According to r2SCAN on r2SCAN+rVV10 geometries, a surface Ir atom (bonded to 9 Ir, and to C of the adsorbate; 1.1 Å below the adsorbate-free surface's top heavy atom) beside intact adsorbed CO on Ir(111), with a quarter layer of O in fcc hollows (2×2) (coverage 0.98 per nm²) has an Ir Bader charge (ground state) of 0.10 e and a Bader charge of Ir with the core hole (hole charge included) of -0.07 e.